Simulation summary

When the (110) surface of Sc4InN5 in I4/mmm (4.5 Å film) is calculated with DFT (PBEsol), the electron affinity (EA) is 2.66 eV.
We ran DFT (PBEsol) on the (100) surface of GeSiO4 in Pmn21 (7.0 Å film) and found that its electron affinity (EA) is 5.82 eV.
When a 2D sheet of Pt₃SSe₅ in P31m (2L) is calculated with HSE06 hybrid DFT (remark: doubtful), the electron affinity (EA) is 4.66 eV.
When the CCsNS (100) surface in Pnma (film thickness 12.3 Å) is calculated with DFT (PBE), the electron affinity (EA) is 1.43 eV.
When a 2D sheet of ordered GeTe₀.₂₅Se₀.₇₅ is calculated with HSE06 hybrid DFT, the electron affinity (EA) is 3.11 eV.
When a neutral W vacancy (next to 5 S and 1 Se) in a sheet of W2MoS5Se (27-atom cell) is calculated with revPBE (remark: doubtful), the electron affinity (EA) is 5.31 eV.
We ran DFT (PBE) on the (010) surface of Ge2N2O in Cmc21 (8.8 Å film) and found that its electron affinity (EA) is 4.94 eV.
We ran DFT (PBEsol) on the As₃GaIn₂ (100) surface in Imm2 (film thickness 8.4 Å) and found that its electron affinity (EA) is 3.99 eV.
When the pyrite-type PtSb₂ (001) surface (film thickness 13.1 Å) is calculated with DFT (PBE), the electron affinity (EA) is 4.53 eV.
We ran HSE06 hybrid DFT on the (11-20) surface of LiScTe2 in R3m (6.9 Å film) and found that its electron affinity (EA) is 3.76 eV.
We ran DFT (PBEsol) on the ordered In₀.₅Ga₀.₅P₀.₅As₀.₅ (112̄0) surface in P3m1 (film thickness 6.1 Å) and found that its electron affinity (EA) is 4.56 eV.
We ran DFT-LDA on the Mg₃SSe₂ (112̄0) surface in P3m1 (film thickness 6.2 Å) and found that its electron affinity (EA) is 3.41 eV.
When the (010) surface of InTe in C2/m (6.7 Å film) is calculated with DFT (PBEsol), the electron affinity (EA) is 4.67 eV.
When a sheet of PbSnO2 in I-4m2 (2 layers) is calculated with vdW-DF2, the electron affinity (EA) is 2.85 eV.
When the (100) surface of SrHfO3 in Pnma (11.6 Å film) is calculated with r2SCAN meta-GGA, the electron affinity (EA) is 1.83 eV.
When the ordered SrZr₀.₅Ti₀.₅O₃ (100) surface in I4/m (film thickness 8.5 Å) is calculated with DFT (PBEsol), the electron affinity (EA) is 2.90 eV.
When the ordered Sc₀.₅Al₀.₅N (110) surface in P4/mmm (film thickness 6.4 Å) is calculated with r2SCAN meta-GGA, the electron affinity (EA) is 1.98 eV.
When the (11-20) surface of HgZnSe2 in P3m1 (8.3 Å film) is calculated with HSE06 hybrid DFT, the electron affinity (EA) is 4.05 eV.
We ran DFT (PBEsol) on the ordered Sn₀.₂₅Si₀.₂₅Ge₀.₅ (112̄0) surface in R3m (H-terminated 4.1 Å slab) and found that its electron affinity (EA) is 3.12 eV.
When the beta-NaFeO2-type GaLiS₂ (100) surface (film thickness 9.8 Å) is calculated with PBE+D3(BJ), the electron affinity (EA) is 3.64 eV.
We ran PBE0@PBE on the wurtzite AlSb (101̄0) surface (film thickness 3.8 Å) and found that its electron affinity (EA) is 2.70 eV. Experimentally, AlSb (zincblende, F-43m) has an electron affinity of 3.64 eV (300 K).
We ran PBE0@PBE on the (100) surface of ZrO2 in P42/nmc (3.6 Å film) and found that its electron affinity (EA) is 1.53 eV. Experimentally, ZrO2 (phase not stated) has an electron affinity of 2.07 eV.
We ran r2SCAN meta-GGA on the (100) surface of LaCuOS in P4/nmm (7.9 Å film) and found that its electron affinity (EA) is 2.10 eV.
We ran DFT (PBE) on the (010) surface of CdHgZnTe3 in Cm (4.6 Å film) and found that its electron affinity (EA) is 3.57 eV.
We ran DFT (PBEsol) on the (100) surface of YCrO3 in Pnma (5.5 Å film) (remark: not the ground state) and found that its electron affinity (EA) is 3.41 eV.
We ran HSE06@PBE on the CdIn₂Se₄ (101) surface in I4̄2m (film thickness 5.3 Å) and found that its electron affinity (EA) is 4.33 eV.
When the ordered MgS₀.₈Te₀.₂ (100) surface in I4̄m2 (film thickness 4.1 Å) is calculated with DFT-LDA, the electron affinity (EA) is 3.25 eV.
We ran vdW-DF-cx on the ordered In₀.₅Ga₀.₅N (112̄0) surface in R3m (film thickness 5.1 Å) and found that its electron affinity (EA) is 4.49 eV.
We ran DFT (PBE) on the antiferrodistortive O₃SrTi (100) surface (film thickness 11.1 Å) and found that its electron affinity (EA) is 3.64 eV. As measured, O3SrTi (Pm-3m) has an electron affinity of 3.9 eV.
When the O₅Ta₂ (010) surface in Pmmn (film thickness 19.5 Å) is calculated with HSE06@PBE, the electron affinity (EA) is 3.91 eV. Experiment gives O5Ta2 (phase not stated) an electron affinity of 3.3 eV.
We ran HSE06@PBE on the Al₂GaP₃ (010) surface in Imm2 (film thickness 11.6 Å) and found that its electron affinity (EA) is 4.06 eV.
We ran revPBE on a neutral S vacancy (next to 2 Mo and 1 W) in a sheet of W2MoS6 (27-atom cell) and found that its electron affinity (EA) is 4.60 eV.